With r2SCAN, we obtain for Mg4SnGeSi2N8 in P1 (remark: doubtful: it includes the strain energy of another functional's geometry) an energy of mixing ΔE_mix (reference states: Mg2GeSiN4 and Mg2SnSiN4, both in space group Pc) of 8.019 meV/atom.